DFT results

According to PBEsol, chalcopyrite ZnSnAs2 in I-42d (-0.75% biaxial strain in the (001) plane) has an energy relative to the unstrained structure of 0.859 meV atom⁻¹ and a mean in-plane stress σ∥ (positive = tensile) of -0.682 GPa.

At the SevenNet-l3i5 (machine-learned potential) level, Co7SnAl4 in P-3m1 shows a lowest optical-branch frequency at the BZ center (negative for an imaginary mode) of 74.14 cm⁻¹.

At the HSE12 level, Li2SnI4 in P-1 (P-1 order) (remark: doubtful: it includes the strain energy of another functional's geometry) shows a ΔE vs. C2/m order of -1.309 meV atom⁻¹.

At the MACE-MPA-0 (machine-learned potential) level, monoclinic BiZrSr2O6 in P21/c (ε_[010] = +1.5%, uniaxial) shows an energy relative to the unstrained structure of 1.578 meV atom⁻¹ and a uniaxial stress (tension positive) of 2.234 GPa.

According to HISS, trigonal Al2CrTa3C2 in P3m1 has an incompressibility of 214 GPa.

According to vdW-DF2, AlCo3 in Pm-3m (spins 120° order) has a magnetization M of 0.00 μ_B/atom.

At the BEEF-vdW level, orthorhombic Ga2IrLa in Cmcm shows a ΔHf of -0.72 eV/atom.

According to PBEsol+DMFT, cubic Ni4HfMg in F-43m (-3.6% (001) biaxial strain) has a largest long-lived d-shell local moment in the paramagnetic state of 0.066 Bohr magnetons, a max. d-shell μ_inst of 0.999 Bohr magnetons and a quasiparticle mass renormalisation of 1.334.

According to rSCAN, tetragonal Bi2AuCuBa4 in P4/mmm has a V/N of 36.3 Å3/atom.

At the PBEsol level, cubic CuPd7 in Fm-3m shows an incompressibility of 199 GPa.

According to optB88-vdW, CrB2 in R-3m (+1.2% biaxial strain in the (10-10) plane) has a D(E) averaged from about 0.2 eV below to about 0.2 eV above EF of 0.430 states/eV per atom.

At the HSE06 level, rhombohedral Al2Cd3Se6 in R3 shows a ΔHf of -0.84 eV/atom.

At the PET-OMat-S (machine-learned potential) level, Nb4Re in I4/m shows an elastic stiffness coefficient c44 of 41.21 GPa, a Voigt-Reuss-Hill Poisson ratio ν_VRH of 0.382, a polycrystalline P-wave velocity of 5.060 km s⁻¹, an aggregate shear-wave velocity VS of 2.209 km s⁻¹ and a Debye temperature (elastic) of 285.9 K.

At the r2SCAN level, rhombohedral RuFeCa3O8 in R3m shows a V/N of 13.1 Å3/atom.

According to PBEsol+DMFT, cubic GaRuMnNb in F-43m (biaxially strained by -4.5% in the (001) plane, cell otherwise fixed) has a largest long-lived d-shell local moment in the paramagnetic state of 0.853 Bohr magnetons, a max. d-shell μ_inst of 2.043 Bohr magnetons and a quasiparticle mass renormalisation of 1.638.

At the HSE06 level, orthorhombic Al3B2As5 in Imm2 (with the lattice vectors of Ga3B2As5) shows an average nearest-neighbor distance ⟨dNN⟩ of 2.203 Å and an average of the 4 shortest interatomic distances from the Al site of 2.425 Å.

According to PBEsol, CdGeZn2O4 in P2/m has a ΔHf of -1.08 eV/atom.

According to CHGNet 0.3.0 (machine-learned potential), monoclinic SnGe4Te5 in Cm (ε_[100] = -2%, uniaxial) (remark: doubtful) has an energy relative to the unstrained structure of 0.379 meV atom⁻¹ and a uniaxial stress (tension positive) of -0.223 GPa.

At the HSE06+D3(BJ) level, ZrSnSe2Te2 in P-3m1 (on the lattice of ZrPtSe2Te2) shows a D(E) averaged from about 0.2 eV below to about 0.2 eV above EF of 0.161 states/eV per atom.

According to PBEsol, monoclinic In4NP2As in Pm (remark: without LO-TO splitting) has a highest Γ-point phonon frequency of 484 cm⁻¹.

According to HSE06, orthorhombic BiPbAu6 in Pmm2 has a Debye temperature (elastic) of 120.8 K.

According to HSE06, triclinic AlGaCdSe2TeS in P1 has a computed minimum direct energy gap of 2.418 eV.

According to AM05, tetragonal ZnNi2Pd in P4/mmm has a magnetization M of 0.28 μ_B/atom.

According to PBEsol, HfSn2SiO8 in Pmmm has a hole effective mass (harmonic mean over directions) of 1.977 m0.

According to PBEsol, orthorhombic Ni6PdIr2Fe3 in Pmm2 (-2.4% (001) biaxial strain) has a D(E) averaged from about 0.4 eV below to about 0.4 eV above EF of 1.032 states/eV per atom, a spin polarisation near the Fermi level of -26.94 %, a max. atomic spin moment ms of 2.938 Bohr magnetons, an energy relative to the unstrained structure of 14.46 meV atom⁻¹ and a mean in-plane stress σ∥ (positive = tensile) of -8.707 GPa.

At the PBEsol level, monoclinic ZrHf5S2 in C2 shows a ΔHf of -0.71 eV/atom.

According to LDA, tetragonal CuNi6Ir in P4/mmm has a computed band gap of 0.00 eV.

According to r2SCAN, tetragonal Ni3CoY2Si4 in P-4m2 (+0.5% (100) biaxial strain) has a magnetization M of 0.08 μ_B/atom.

According to PBEsol, Be2HgZn2Te5 in I-4m2 (remark: doubtful) has a one-third of the trace of the high-frequency dielectric tensor of 9.662 and a long-wavelength refractive index n∞ averaged over polarisation directions of 3.108.

According to PBEsol, tetragonal Pt12NbZrSb2 in I4/mmm has an incompressibility of 231 GPa.

According to HSE06, monoclinic Ca8Te3SeF8 in C2/m has a computed band gap of 2.53 eV.

According to PBEsol+SOC, monoclinic MnFeO3 in P21/m has a magnetization M of 1.40 μ_B/atom.